First-principles data

polar o-phase (Pca21) ZrO2 (111) film with 6 layers of metal ions and vacuum on both sides, polar axis c, 1×2 cell, with 2 × (OH⁻ added on the positive face and H⁺ added on the negative face), doped with 2 Y for Zr and 1 O vacancy per 92 Å² cell, dopants in the outermost cation layer at the polarization's positive face | PBEsol on r²SCAN+rVV10 geometries (remark: not checked against measurements; sensitive to the arrangement of H) | change in E_vac(positive polar face) − E_vac(negative polar face) due to doping 0.01 eV
a free-standing (0001) film of 7 cation layers cut from wurtzite (P63mc) AlN, 2×2 cell, with 3 × (OH⁻ added on the positive face and H⁺ added on the negative face), doped with 1 Sc for Al per 33 Å² cell, dopants in the outermost cation layer at the polarization's negative face | PBEsol on r²SCAN+rVV10 geometries (remark: not checked against measurements; sensitive to the arrangement of H) | change in E_vac(positive polar face) − E_vac(negative polar face) due to doping -0.10 eV
polar o-phase (Pca21) Hf0.5Zr0.5O2 (111) film with 6 layers of metal ions and vacuum on both sides, polar axis c, Hf and Zr in alternate planes, with 1 × (OH⁻ added on the positive face and H⁺ added on the negative face), doped with 1 Sr for Hf and 1 O vacancy per 45 Å² cell, dopants in the outermost cation layer at the polarization's negative face | r²SCAN+rVV10 (remark: not checked against measurements; includes a lasting rearrangement of the host; sensitive to the arrangement of H) | change in E_vac(positive polar face) − E_vac(negative polar face) due to doping 0.82 eV
(0001)-cut slab of B4 (wurtzite, P63mc) GaN with 7 cationic layers and vacuum on both sides, 2×2 cell, with 3 × (OH⁻ added on the positive face and H⁺ added on the negative face), doped with 1 In for Ga per 35 Å² cell, dopants in the outermost cation layer at the polarization's negative face | LDA on r²SCAN+rVV10 geometries (remark: not checked against measurements; sensitive to the arrangement of H) | change in E_vac(positive polar face) − E_vac(negative polar face) due to doping 0.02 eV
(0001)-cut slab of B4 (wurtzite, P63mc) ZnO with 7 cationic layers and vacuum on both sides, 2×2 cell, with 2 × (OH⁻ added on the positive face and H⁺ added on the negative face), doped with 1 In for Zn and 1 N for O per 36 Å² cell, dopants in the outermost cation layer at the polarization's positive face | PBEsol on r²SCAN+rVV10 geometries (remark: not checked against measurements; sensitive to the arrangement of H) | change in E_vac(positive polar face) − E_vac(negative polar face) due to doping 1.24 eV
polar o-phase (Pca21) Hf0.5Zr0.5O2 (100) film with 6 layers of metal ions and vacuum on both sides, polar axis c, Hf and Zr in alternate planes, 1×2 cell, bare, doped with 1 Ce for Hf per 51 Å² cell, dopants in the middle layers | LDA on r²SCAN+rVV10 geometries (remark: not checked against measurements; its sign can depend on which middle layer the dopants took) | doping-induced change in the vacuum-level step (face with the higher undoped vacuum level minus face with the lower) 0.04 eV
vacuum-separated Hf0.5Zr0.5O2 (001) slab containing 6 cation layers and constructed from the monoclinic structure (space group P21/c), Hf and Zr in alternate planes, 2×1 cell, bare, doped with 1 Mg for Hf and 1 O vacancy per 53 Å² cell, dopants in the middle layers | LDA on r²SCAN+rVV10 geometries (remark: not checked against measurements; its sign can depend on which middle layer the dopants took) | doping-induced change in the vacuum-level step (face with the higher undoped vacuum level minus face with the lower) 0.27 eV
vacuum-separated Hf0.5Zr0.5O2 (-111) slab containing 6 cation layers and constructed from the monoclinic structure (space group P21/c), Hf and Zr in alternate planes, with 2 H2O taken up on each face, doped with 1 La for Hf and 1 interstitial H per 44 Å² cell, dopants in the second cation layer at the face with the higher vacuum level before doping | LDA on r²SCAN+rVV10 geometries (remark: not checked against measurements; sensitive to the arrangement of H) | doping-induced change in the vacuum-level step (face with the higher undoped vacuum level minus face with the lower) 0.23 eV
vacuum-separated ZrO2 (-111) slab containing 6 cation layers and constructed from the monoclinic structure (space group P21/c), with 2 H2O taken up on each face, doped with 2 Al for Zr and 1 O vacancy per 44 Å² cell, dopants in the outermost cation layer | r²SCAN on r²SCAN+rVV10 geometries (remark: not checked against measurements; includes a lasting rearrangement of the host; sensitive to the arrangement of H) | ΔE_vac(doped) − ΔE_vac(undoped) with ΔE_vac taken as dopant-side face minus far face -0.73 eV
a free-standing (101) film of 6 cation layers cut from tetragonal (P42/nmc) HfO2, indexed on a 3.6 × 3.6 × 5.2 Å cell, with 2 H2O taken up on each face, doped with 2 Al for Hf and 1 O vacancy per 45 Å² cell, dopants in the middle layers | r²SCAN+rVV10 (remark: not checked against measurements; sensitive to the arrangement of H; its sign can depend on which middle layer the dopants took) | doping-induced change in the vacuum-level step (face with the higher undoped vacuum level minus face with the lower) -0.97 eV
polar o-phase (Pca21) Hf0.5Zr0.5O2 (001) film with 6 layers of metal ions and vacuum on both sides, polar axis c, Hf and Zr in alternate planes, 1×2 cell, with 2 × (OH⁻ added on the positive face and H⁺ added on the negative face), doped with 2 Sc for Hf and 1 O vacancy per 53 Å² cell, dopants in the outermost cation layer at the polarization's negative face | PBEsol on r²SCAN+rVV10 geometries (remark: not checked against measurements; sensitive to the arrangement of H) | change in E_vac(positive polar face) − E_vac(negative polar face) due to doping 0.06 eV
polar o-phase (Pca21) ZrO2 (111) film with 6 layers of metal ions and vacuum on both sides, polar axis c, with 1 × (OH⁻ added on the positive face and H⁺ added on the negative face), doped with 2 N for O and 1 O vacancy per 46 Å² cell, dopants in the outermost cation layer at the polarization's negative face | LDA on r²SCAN+rVV10 geometries (remark: not checked against measurements; includes a lasting rearrangement of the host; sensitive to the arrangement of H) | change in E_vac(positive polar face) − E_vac(negative polar face) due to doping -0.20 eV
a free-standing (101) film of 6 cation layers cut from tetragonal (P42/nmc) HfO2, indexed on a 3.6 × 3.6 × 5.2 Å cell, with 2 H2O taken up on each face, doped with 2 Gd for Hf and 1 O vacancy per 45 Å² cell, dopants in the outermost cation layer at the face with the lower vacuum level before doping | PBEsol on r²SCAN+rVV10 geometries (remark: not checked against measurements; includes the doped film's leaving its phase; sensitive to the arrangement of H) | doping-induced change in the vacuum-level step (face with the higher undoped vacuum level minus face with the lower) 2.93 eV
vacuum-separated HfO2 (-111) slab containing 6 cation layers and constructed from the monoclinic structure (space group P21/c), with 2 H2O taken up on each face, doped with 1 Si for Hf per 44 Å² cell, dopants in the second cation layer | r²SCAN+rVV10 (remark: not checked against measurements; sensitive to the arrangement of H) | ΔE_vac(doped) − ΔE_vac(undoped) with ΔE_vac taken as dopant-side face minus far face -0.69 eV
a free-standing (111) film of 6 cation layers cut from polar orthorhombic (Pca21) ZrO2, polar axis c, with 1 × (OH⁻ added on the positive face and H⁺ added on the negative face), doped with 1 Sr for Zr and 1 O vacancy per 46 Å² cell, dopants in the middle layers | r²SCAN+rVV10 (remark: not checked against measurements; the doped film is only metastable; sensitive to the arrangement of H; its sign can depend on which middle layer the dopants took) | change in E_vac(positive polar face) − E_vac(negative polar face) due to doping 0.13 eV
polar o-phase (Pca21) Hf0.5Zr0.5O2 (111) film with 6 layers of metal ions and vacuum on both sides, polar axis c, Hf and Zr in alternate planes, with 1 × (OH⁻ added on the positive face and H⁺ added on the negative face), doped with 2 Gd for Hf and 1 O vacancy per 45 Å² cell, dopants in the middle layers | LDA on r²SCAN+rVV10 geometries (remark: not checked against measurements; the doped film is only metastable; sensitive to the arrangement of H; its sign can depend on which middle layer the dopants took) | change in E_vac(positive polar face) − E_vac(negative polar face) due to doping 0.36 eV
a free-standing (-111) film of 6 cation layers cut from monoclinic (P21/c) ZrO2, with 2 H2O taken up on each face, doped with 2 Gd for Zr and 1 O vacancy per 44 Å² cell, dopants in the outermost cation layer | PBEsol on r²SCAN+rVV10 geometries (remark: not checked against measurements; sensitive to the arrangement of H) | ΔE_vac(doped) − ΔE_vac(undoped) with ΔE_vac taken as dopant-side face minus far face -1.43 eV